compound  symmetry  functional  average atomic basin volume of tin from Bader analysis [Å³]  average atomic basin volume of sulfur from Bader analysis [Å³]
SnS2  R-3m  r²SCAN+rVV10  14.4  27.6